DFT results

With LDA, we obtain for a neutral Ti vacancy (V_Ti) in Zr₂TiS₆ (zirconium titanium sulfide) [P-3m1] (36-atom host supercell, chemical potentials taken from the elemental phases) (remark: doubtful: it includes the strain energy of another functional's geometry) a defect formation enthalpy ΔH_f of 7.24 eV.